Calculated properties

indium gallium zinc oxide [R3m, #160], B at the Zn position, ordered model, charge +1 / PBEsol (remark: its small supercell probably lowers the symmetry) / minimum principal value of the onsite force-constant tensor Φii of the boron atom 18.7 eV/Å² / on-site force constant of B along the intermediate principal axis 18.7 eV/Å² / on-site IFC of B (stiffest axis) 20.2 eV/Å²